DFT results

formula	case	theory	remark	result
Cp/Si-terminated NbSi₂(101̄2)	2.05 nm² of surface per periodic cell	rev-vdW-DF2	not checked against measurements; lies above a mixture of thinner and denser layers in rev-vdW-DF2	integral formation energy per adsorbate at 4.9 nm⁻², CH₄(g)/H₂(g) references 5.91 eV
a-Al₂O₃ (7.2 OH/nm²)	reaction HfCp2Cl2 → Hf(C5H5)2Cl* + Cl* (HfCp2Cl2 = dichlorobis(cyclopentadienyl)hafnium), cell footprint 1.11 nm²	r2SCAN+rVV10	this method missed its lab check on barriers; one patch of a glass that a learned potential made; the slab has a lower form	E_a from the adsorbed state 0.18 eV; ΔE_TS (vs. separated reactants) -1.21 eV
180°-twisted ZrSe₂ bilayer shifted halfway from AbC AcB to AbC BaC stacking	notation starts at the bottom, capitals mark anions, charge added by symmetric dual gating, carriers thermalized at 300 K, structure kept fixed	r2SCAN+rVV10	not checked against measurements	electronic free energy relative to AbC AcB stacking with 3×10¹³ electrons per cm² 12.69 meV per unit cell
clean c-TaN(100) with a distorted structure	N atom (bonded to 2 C, and to Ta of the surface) of intact adsorbed pyridine, θ = 0.65 nm⁻²	RPBE ΔSCF on r2SCAN+rVV10 geometries	its lab check passed, but had no case like this; the thin slab distorts; the surface is metastable, as it has a lower form; the slab is probably too thin, so it may be 0.4 eV off	nitrogen 1s electron binding energy below the Fermi level after calibration against a single experimental peak 398.30 eV; ΔE_B(N 1s) relative to the substrate line -0.15 eV
loss of H⁻ from CH₂FBr on gas-phase electron attachment to leave neutral CHFBr	-	B2GP-PLYP-D3(BJ)//ωB97X-D3(BJ)	not checked against measurements	thermochemical onset at 0 K 3.63 eV
elementary step NHN* + * → N₂* + H* on Rh(111)	-	rev-vdW-DF2	not checked against measurements	reaction energy E_rxn, non-interacting separate adsorbates -1.06 eV
(2×2)-O_hcp/Ru(0001) at θ_O = 0.25	surface Ru atom (bonded to O and 9 Ru, and to Ge of the adsorbate; 1.1 Å below the adsorbate-free surface's top heavy atom) beside reacted GeH4 (split into GeH3 (on Ru) and H (on Ru)), θ = 0.99 nm⁻²	r2SCAN+rVV10	other products may be lower	Ru–O bond length 2.02 Å; shortest Ru-Ru bond distance 2.56 Å; largest bonded Ru–Ru distance 2.86 Å; Ru–Ge(ads) bond length 2.89 Å
dissociation of adsorbed CH₃Cl into adsorbed CH₃ and an adsorbed Cl atom on Si-terminated MnP-type RhSi(011) (axes b < a < c)	-	optB88-vdW//rev-vdW-DF2	the same calculation in rev-vdW-DF2 missed its lab check	activation barrier relative to the adsorbed reactant 0.64 eV; transition-state energy referenced to the vapour-phase reactant 0.17 eV